- B1 Ni2 Pd1 (Cmcm, #63), ε_biax = +0.5% in the (001) plane: BLYP density of states within about 0.2 eV of the Fermi energy 0.613 states/eV per atom
- TiMo4Ge3 (I4/mmm): PET-OMat-S (machine-learned potential) elastic modulus C44 75.16 GPa, isotropic Poisson ratio (VRH) 0.358, longitudinal acoustic velocity (polycrystalline average) 5.340 km/s, transverse wave speed cT in a polycrystalline solid 2.510 km/s, elastic Debye temperature θD 338.4 K
- Ag3 O1 P1 Se3 (Cm, #8): mBEEF (remark: doubtful: it includes the strain energy of another functional's geometry) ΔEf -0.43 eV per atom
- FePt3Co8 (P2/m): EAM (force field) atomic volume 11.9 Å³ per atom
- Al2 F3 (C2/m, #12), same cell size and shape as In2F3: evGW@r2SCAN median optical transition energy 3.678 eV
- B6 Ti5 (Cmmm, #65): MACE-MPA-0 (machine-learned potential) lowest zone-centre optic mode frequency (negative when imaginary) 168.0 cm^-1
- Bi2 Ga3 In1 N1 P1 (Pmm2, #25): r²SCAN ΔEf -0.06 eV per atom
- fcc Ar, under 4.5 GPa: r2SCAN+D3(BJ) computed band gap Eg 10.24 eV; vs experimental value: Ar (solid, Fm-3m) at ambient pressure: band gap 14.3 eV (solid, not at room temperature)
- MnCo (Pnma): LDA (remark: doubtful: it includes the strain energy of another functional's geometry) ΔEf -0.04 eV per atom
- Ni2CuIn4 (R-3m), on the lattice of Ni2AuIn4: HSE density of states within about 0.2 eV of the Fermi energy 0.377 states/eV per atom
- F1 La1 S1 (P4/nmm, #129): GGA-PBEsol (remark: without LO-TO splitting) highest-frequency Γ mode without LO–TO splitting 334 cm^-1
- Cr2 W5 (C2/m, #12), ε_biax = -2.4% in the (010) plane: SevenNet-l3i5 (machine-learned potential) E_strain 9.579 meV/atom, mean in-plane stress σ∥ (positive = tensile) -4.361 GPa
- Mg1 Mn1 Ni6 (P-6m2, #187): PET-OMat-S (machine-learned potential) atomic volume 11.6 Å³ per atom
- C1 Cd1 F1 O3 Rb1 (P-6m2, #187): PBEsol+D3(BJ) effective mass of electrons 0.40 m₀
- C1 Hf2 N1 (P4/nmm, #129): PET-OMat-S (machine-learned potential) atomic volume 12.1 Å³ per atom
- Al2 Ga1 Se3 (C2/m, #12): r2SCAN+D3(BJ) directional harmonic mean hole mass ⟨1/mh*⟩⁻¹ 0.731 m₀